Calculated properties

MgAuIn in F-43m, (110) surface, 9.1 Å film
functional: r2SCAN+SOC
work function: 4.1 eV

ZrCoSi in Pnma, (001) surface, 7.0 Å film
functional: r2SCAN meta-GGA
work function: 3.4 eV

Hg2Ca (11-20) in P6/mmm, 7.3 Å slab
functional: DFT (PBEsol)
work function: 3.8 eV

MoSnSe4, isolated sheet
functional: DFT-LDA
work function: 5.7 eV

SnPd2La2 (100) in P4/mbm, 3.9 Å slab
functional: r2SCAN+SOC
work function: 2.6 eV

GaNi2Sc3 (110) in P4/mmm, 11.2 Å slab
functional: HISS
work function: 3.6 eV

WPd2Ag in P4/mmm, (110) surface, 7.9 Å film
functional: r2SCAN+D3(BJ)-ATM
work function: 4.5 eV

Ni5Pt (110) in P4/mmm, 3.6 Å slab
functional: optPBE-vdW
work function: 5.4 eV